Computed values

1. orthorhombic Ba4O8PdTa (space group Cmmm, no. 65): r2SCAN and HSE06 frequency of the strongest IR mode 534 1/cm, integrated IR intensity (strongest peak) 2025 km/mol, total integrated IR intensity 14033 km/mol, highest polar LO phonon frequency 661 1/cm
2. epsilon-dititanium nitride (space group P42/mnm, no. 136): r²SCAN ωp (E ∥ a) 3.1 eV, Drude plasma energy ħω_p in the c direction 5.2 eV
3. cubic AlGa3Sb4 (space group P-43m, no. 215), Ga 2p3/2 core electrons: HSE06 EB referred to the valence-band maximum (VBM) 1113.86 eV
4. BaAg2ZrS4 (space group I222), electrons: HSE06 with spin–orbit coupling 300 K Seebeck coefficient when doped to 1e+18 carriers per cubic centimeter -510 μV K⁻¹, 300 K Seebeck coefficient when doped to 1e+19 carriers per cubic centimeter -314 μV K⁻¹, 300 K Seebeck coefficient when doped to 1e+20 carriers per cubic centimeter -138 μV K⁻¹, 300 K Seebeck coefficient when doped to 1e+21 carriers per cubic centimeter -46 μV K⁻¹
5. Nb2FePdSn2 (space group I-42d): r²SCAN ε(0) 40.3
6. BaAu2SiSe3S (space group P1): r²SCAN RI for light linearly polarised in the direction θ = 30° (from z), φ = 86° (from x) 2.438, RI for light linearly polarised in the direction θ = 60° (from z), φ = −84° (from x) 2.541, RI for light linearly polarised in the direction θ = 86° (from z), φ = −177° (from x) 2.719
7. AlCrS3 (space group Cmc21): r2SCAN+rVV10 and PBEsol+U elastic stiffness constant C11 142 GPa, elastic stiffness constant C12 18.9 GPa, elastic stiffness constant C13 43.1 GPa, elastic stiffness constant C22 45.4 GPa, elastic stiffness constant C23 13.4 GPa, elastic stiffness constant C33 161 GPa
8. rhombohedral AuIrSe2 (space group R-3m, no. 166): HSE06 with spin–orbit coupling thermoelectric power of the undoped crystal at 900 K with density-of-states scattering -619 μV K⁻¹